First-principles data

## fluorite-type manganese(II) fluoride
r2SCAN+U results
crystal density: 4.45 g/cm3
energy relative to the most stable decomposition products: 27 meV per atom
experiment: MnF2 (P42/mnm): density = 3.98 g/cm³ (given as specific gravity)

## InAgTb in P63/mmc, no. 194
r²SCAN results
remark: 4f moments left out
magnetic moment: 0.00 μB per atom

## V4Mg5O9 in Immm, no. 71
r²SCAN results
maximum local magnetic moment: 2.12 μ_B
net magnetization: 0.00 T
energy gain of the FM state over the most stable alternative spin configuration: -295 meV per magnetic atom

## KCu5S3 in P2/m
r2SCAN+rVV10 results
crystal density: 4.88 g/cm3
energy relative to the most stable decomposition products: 18 meV per atom
E_coh: 3.87 eV atom⁻¹